Calculated properties

Ga2Al3As4Sb (space group Cm), Sn substituting for Ga (next to 1 As and 3 Sb), 1 in 6
functional: PBE+D3(BJ)
remark: doubtful: it includes the strain energy of another functional's geometry
substitutional energy: 1.3 eV

thortveitite-type In2Ge2O7 (space group C2/m), Sb substituting for Ge, 1 in 6
functional: PET-OMat-S (machine-learned potential)
substitutional energy: 1.8 eV

ordered Ga0.5Al1.5NAs (space group #160), Si_{N} defect (next to 3 Al and 1 Ga), 1 in 8
functional: GGA-PBEsol
remark: doubtful
substitutional energy: 1.9 eV

hexagonal lanthanum sesquioxide (space group #164), Y_{La} defect, 1 in 12
functional: GGA-PBE
substitutional energy: 0.0 eV

As3BiGaIn3 (space group #38), Se_{As} defect (next to 2 Ga and 2 In), 1 in 12
functional: GGA-PBEsol
substitutional energy: -0.2 eV

ordered Ge0.125Si0.875 (space group #38), In_{Ge} defect, 1 in 4
functional: SevenNet-l3i5 (machine-learned potential)
substitutional energy: 1.0 eV

WMoS3Te (space group P3m1), I substituting for Te, 1 in 4
functional: PET-MAD-S 1.6+D3(BJ) (machine-learned potential)
substitutional energy: 0.9 eV

ordered Ga0.25Al0.75As (space group #160), Cd_{Al} defect (site 3 of 3), 1 in 12
functional: PET-OMat-S (machine-learned potential)
substitutional energy: 1.3 eV